Calculated properties

When bcc beryllium is calculated with time-dependent LDA, the energy of the dominant peak in the electron energy-loss spectrum from time-dependent DFT is 18.8 eV.
We ran an optimally tuned hybrid with spin-orbit coupling on Rb2Th2P3F (space group R-3m) and found that its computed band gap Eg is 1.63 eV.